| Crystal | Space group | Case | Method | Remark | Result |
|---|---|---|---|---|---|
| YSc5S6 (010) surface | C2/m | 16.5 Å thick | BEEF-vdW | doubtful: it includes the strain energy of another functional's geometry | surface energy σ 1.0 J m-2 |
| FePtNi2 (100) surface | I4/mmm | 3.6 Å thick | r2SCAN meta-GGA | - | density of states N(E) averaged over approximately EF ± 0.2 eV 0.925 states/eV per atom; spin polarization around the Fermi energy -65.32 %; largest single-site spin moment (m_max) 3.332 Bohr magnetons |
| Fe5Al4Si | P4/mmm | - | DFT (PBEsol) | - | density of states N(E) averaged over approximately EF ± 0.2 eV 1.014 states/eV per atom; spin polarization around the Fermi energy -56.25 %; largest single-site spin moment (m_max) 0.765 Bohr magnetons |
| ZnHfN2 (11-20) surface | R-3m | 9.9 Å thick | LAK | - | electron affinity 2.6 eV |
| CrCdO6I | P312 | - | AM05 | not the ground state | computed energy separation between the highest filled and lowest empty states 0.000 eV |
| trigonal potassium hexahydridosilicate (11-20) surface | - | 10.6 Å thick | PET-OMAD-S (machine-learned potential) | - | surface energy σ 0.4 J m-2 |
| Hg3ZrSe2Br6 | P2_1/c | Al dopant on a Hg site (site 1 of 2), doped with 8.33% aluminum | r2SCAN+rVV10 | doubtful: a missing or small moment may come from starting with too little spin, or none | computed maximum bandgap in the neighbourhood of the Fermi energy 2.072 eV; computed energy separation between the highest filled and lowest empty states 0.000 eV |
| Zr5Al2Sn | Fmmm | Hf substituting for Zr (14-fold site), 1 in 20 | r2SCAN+SOC | doubtful: it includes the strain energy of another functional's geometry | substitutional energy 0.1 eV |